DFT-PBEsol run on LuSi2NbO8 [I-4m2], -3% biaxial strain in the (001) plane finished: lattice constant a = 6.394 Å, lattice constant c = 6.046 Å, density = 6.073 g/cm³, mean distance to the nearest neighbour = 1.693 Å, shortest distance from Lu to its first shell of neighbours = 2.083 Å, longest distance from Lu to its first shell of neighbours = 2.334 Å
DFT-PBEsol run on GaAl3N4 [P3m1], -1% biaxial strain in the (0001) plane finished: lattice constant a = 3.098 Å, lattice constant c = 10.14 Å, density = 4.073 g/cm³, mean distance to the nearest neighbour = 1.892 Å, shortest distance from Al to its first shell of neighbours = 1.885 Å, longest distance from Al to its first shell of neighbours = 1.898 Å
DFT-PBE run on CoFe₂MnNi₈ [Pmm2] finished: lattice constant a = 3.539 Å, lattice constant b = 3.572 Å, lattice constant c = 10.63 Å, density = 8.586 g/cm³, mean distance to the nearest neighbour = 2.487 Å
DFT-PBE run on Al₅Dy₂Fe₁₂ [R3m] finished: lattice constant a = 8.537 Å, lattice constant c = 12.54 Å
DFT-PBE run on C₇CrY₃ [Cmcm] finished: lattice constant a = 3.602 Å, lattice constant b = 17.96 Å, lattice constant c = 7.934 Å
DFT-PBE run on Sb3As [R-3m], +1.5% biaxial strain in the (0001) plane finished: lattice constant a = 8.640 Å, lattice constant c = 11.19 Å, density = 6.062 g/cm³, mean distance to the nearest neighbour = 2.779 Å, shortest distance from As to its first shell of neighbours = 2.779 Å, longest distance from As to its first shell of neighbours = 2.779 Å
DFT-PBE run on CsCl-type thallium chloride finished: lattice constant a = 3.897 Å, density = 6.731 g/cm³, mean distance to the nearest neighbour = 3.375 Å [experiment: a = 3.83 Å (CsCl type, 298 K), density = 7 g/cm³ (cubic, 293 K)]
DFT-PBE run on Cu₂GaInO₄ [P-3m1], -1.2% biaxial strain in the (0001) plane finished: lattice constant a = 3.148 Å, lattice constant c = 11.72 Å, density = 6.202 g/cm³, mean distance to the nearest neighbour = 1.921 Å, shortest distance from Ga to its first shell of neighbours = 2.061 Å, longest distance from Ga to its first shell of neighbours = 2.061 Å
PBE+D3(BJ) run on MoS₂Se₂W [P3m1], +1% uniaxial strain along [11-20] finished: lattice constant a = 3.217 Å, lattice constant c = 12.38 Å, density = 7.464 g/cm³, mean distance to the nearest neighbour = 2.446 Å, shortest distance from S to its first shell of neighbours = 2.401 Å, longest distance from S to its first shell of neighbours = 2.417 Å
DFT-PBEsol run on Mo₂W [Fmmm], +1% uniaxial strain along [001] finished: lattice constant a = 3.133 Å, lattice constant b = 4.420 Å, lattice constant c = 13.47 Å, density = 13.38 g/cm³, mean distance to the nearest neighbour = 2.709 Å, shortest distance from W to its first shell of neighbours = 2.709 Å
DFT (r2SCAN) run on ScCdInO4 [R3m] finished: lattice constant a = 3.458 Å, lattice constant c = 27.83 Å, density = 5.810 g/cm³, mean distance to the nearest neighbour = 2.111 Å
rev-vdW-DF2 run on PbSSeZn [P3m1] finished: lattice constant a = 4.074 Å, lattice constant c = 7.892 Å, density = 5.616 g/cm³, mean distance to the nearest neighbour = 2.515 Å
DFT (r2SCAN) run on SnSi3 [P3m1], at 1.5 GPa finished: lattice constant a = 3.976 Å, lattice constant c = 26.71 Å, density = 3.686 g/cm³, mean distance to the nearest neighbour = 2.419 Å
DFT-PBEsol run on NbO₆Sr₂Ti [P4/mmm], -1.2% biaxial strain in the (110) plane finished: lattice constant a = 5.579 Å, lattice constant c = 3.923 Å, density = 5.604 g/cm³, mean distance to the nearest neighbour = 2.121 Å, shortest distance from Ti to its first shell of neighbours = 1.941 Å, longest distance from Ti to its first shell of neighbours = 1.984 Å
DFT-PBE run on Nd5Co19B6 [P6/mmm] finished: lattice constant a = 5.116 Å, lattice constant c = 16.54 Å [experiment: a = 5.116 Å (298 K)]
DFT (r2SCAN) run on Al₂InN₃ [Cmc2₁], -0.75% uniaxial strain along [001] finished: lattice constant a = 3.234 Å, lattice constant b = 17.21 Å, lattice constant c = 5.114 Å, density = 4.920 g/cm³, mean distance to the nearest neighbour = 1.927 Å, shortest distance from In to its first shell of neighbours = 2.119 Å
rev-vdW-DF2 run on BN₂Sc [Cm], at 12 GPa finished: lattice constant a = 12.87 Å, lattice constant b = 2.764 Å, lattice constant c = 7.473 Å, density = 3.817 g/cm³, mean distance to the nearest neighbour = 1.672 Å
DFT-PBEsol run on RuCoNi [I4mm] finished: lattice constant a = 2.552 Å, lattice constant c = 10.46 Å, density = 10.66 g/cm³, mean distance to the nearest neighbour = 2.478 Å
DFT (LDA) run on ordered Hf₀.₅Ti₀.₅O₂ [I-4m2], +2.4% biaxial strain in the (001) plane finished: lattice constant a = 3.942 Å, lattice constant c = 9.653 Å, density = 6.427 g/cm³, mean distance to the nearest neighbour = 1.972 Å, shortest distance from O to its first shell of neighbours = 1.937 Å, longest distance from O to its first shell of neighbours = 2.095 Å [experiment: unstrained Hf0.5Ti0.5O2 (Pbcn): density = 7.21 g/cm³]
DFT-PBEsol run on AgAsO₂ [P4mm], at 1.5 GPa finished: lattice constant a = 3.605 Å, density = 7.116 g/cm³, mean distance to the nearest neighbour = 2.067 Å, mean distance from the As site to its 4 nearest neighbours = 1.968 Å
rev-vdW-DF2 run on PbS₂Zn [P-6m2] finished: lattice constant a = 3.886 Å, lattice constant c = 17.33 Å, density = 4.935 g/cm³, mean distance to the nearest neighbour = 2.466 Å
DFT-PBE run on Au₂B₂Ni₂Rh [Pbam] finished: lattice constant a = 7.142 Å, lattice constant b = 8.453 Å, lattice constant c = 2.873 Å
DFT (r2SCAN) run on MoNbO₈V [Cm], +1% uniaxial strain along [001] finished: lattice constant a = 19.97 Å, lattice constant b = 3.725 Å, lattice constant c = 4.002 Å, density = 4.104 g/cm³, mean distance to the nearest neighbour = 1.777 Å, shortest distance from V to its first shell of neighbours = 1.606 Å
DFT-PBE run on Ta2WMoSi8 [Cmm2], -1% biaxial strain in the (100) plane finished: lattice constant a = 4.627 Å, lattice constant b = 7.945 Å, lattice constant c = 9.111 Å, density = 8.591 g/cm³, mean distance to the nearest neighbour = 2.620 Å, shortest distance from Si to its first shell of neighbours = 2.602 Å
DFT-PBEsol run on ordered In₀.₂₅Ga₀.₇₅N [Pmn2₁] finished: lattice constant a = 3.256 Å, lattice constant b = 11.36 Å, lattice constant c = 5.317 Å, density = 6.415 g/cm³, mean distance to the nearest neighbour = 1.962 Å
DFT-PBEsol run on FePtNi2 [Pmmm], +0.8% biaxial strain in the (001) plane finished: lattice constant a = 2.621 Å, lattice constant b = 3.545 Å, lattice constant c = 5.179 Å, density = 12.71 g/cm³, mean distance to the nearest neighbour = 2.497 Å, shortest distance from Ni to its first shell of neighbours = 2.440 Å
DFT-PBE run on AgC₂FeO₆ [R-3], -1% uniaxial strain along [0001] (remark: not the ground state) finished: lattice constant a = 4.852 Å, lattice constant c = 16.50 Å, density = 4.202 g/cm³, mean distance to the nearest neighbour = 1.490 Å, shortest distance from Fe to its first shell of neighbours = 2.049 Å, longest distance from Fe to its first shell of neighbours = 2.049 Å
DFT-PBE run on Cd₂S₃Zn [Imm2], at 6 GPa finished: lattice constant a = 3.930 Å, lattice constant b = 11.90 Å, lattice constant c = 5.648 Å, density = 4.859 g/cm³, mean distance to the nearest neighbour = 2.364 Å, shortest distance from Zn to its first shell of neighbours = 2.293 Å
DFT-PBE run on La₂MoN₆W [Pmm2], +2.4% uniaxial strain along [010] finished: lattice constant a = 3.893 Å, lattice constant b = 7.976 Å, density = 7.734 g/cm³, mean distance to the nearest neighbour = 2.026 Å, shortest distance from N to its first shell of neighbours = 1.769 Å, longest distance from N to its first shell of neighbours = 2.041 Å
DFT (LDA) run on Hf2ZrTiO8 [P-42m], -0.5% biaxial strain in the (001) plane finished: lattice constant a = 4.961 Å, lattice constant c = 5.017 Å, density = 8.394 g/cm³, mean distance to the nearest neighbour = 1.972 Å, shortest distance from Ti to its first shell of neighbours = 1.850 Å, longest distance from Ti to its first shell of neighbours = 1.850 Å
DFT-PBE run on InAlSb2 [P3m1], +1.2% biaxial strain in the (0001) plane finished: lattice constant a = 4.586 Å, lattice constant c = 7.427 Å, density = 4.730 g/cm³, mean distance to the nearest neighbour = 2.756 Å, shortest distance from Al to its first shell of neighbours = 2.707 Å, longest distance from Al to its first shell of neighbours = 2.771 Å
rev-vdW-DF2 run on Mn2Sb2Te5 [P-3m1], spins ferromagnetic finished: lattice constant a = 4.188 Å, lattice constant c = 16.96 Å, density = 6.391 g/cm³, mean distance to the nearest neighbour = 2.928 Å